HSE06 ΔSCF on r2SCAN+rVV10 geometries run on amorphous Al2O3 with a surface fluorine density of 7.2 nm⁻², surface Al atom (bonded to F and 3 O; 1.6 Å below the adsorbate-free surface's top heavy atom) beside intact adsorbed ClF3, coverage 0.90 per nm² (remark: its lab check passed, but had no case like this; one small patch, and a learned potential made the glass; the surface is metastable, as it has a lower form; partly dissociated, with a bond stretched by over 18%; its calibration, in a metal, may not carry over; a bond of the surface opens) finished: Al 2p3/2 binding energy (referenced to the vacuum level of the adsorbate-free surface, calibrated to one measured line) = 81.10 eV